crystal & space group & method & result \\
\hline
Hg$_2$InNbS$_2$ & P$\bar{6}$m2 & r²SCAN+rVV10 & width of the hyperbolic range of photon energy 0.00 eV; chroma C* 5; lightness L* 81; redness a* 1; yellowness b* 5; least plasma energy over polarisations 3.21 eV \\
SrSbS2Cl & Pnma & r²SCAN+rVV10 & energy above competing phases 39 meV/atom \\
RbBr3 & Cmc21 & r²SCAN+rVV10 & change of the mean refractive index with pressure 73.93 10⁻³ per GPa; largest acousto-optic figure of merit for longitudinal sound 271.44 10⁻¹⁵ s³/kg; largest Brillouin figure n⁷p²/ρv 2486 10⁻⁹ m² s/kg \\
orthorhombic WP & - & GGA-PBEsol & rise of pressure for each kelvin at fixed volume and 300 K by PBEsol 4.40 MPa/K; absolute value of the mean linear thermal expansion at 300 K by PBEsol 6.3 10⁻⁶/K \\